Simulation summary

Crystal; Space group; Method; Calculated energy gap [eV]
Heusler MnNi2Sn; Fm-3m, No. 225; r2SCAN; 0.00
Pb5SnO6; Pm, No. 6; PBE0@PBE; 2.29